Simulation summary

With HSE06 on r2SCAN geometries, we obtain for an In atom (bonded to 5 O; 2.78 Å from the defect) at interstitial H (charge +1; as a hydroxyl; nearest metals Zn at 2.4 Å, Zn at 2.5 Å, In at 2.6 Å, In at 2.8 Å and Ga at 3.3 Å) in amorphous phase of InGaZnO4 (3 K/ps quench) (remark: such values missed their lab check, which had only other elements; a learned potential made the glass) a quadrupole coupling C_Q of ¹¹⁵In of 331 MHz.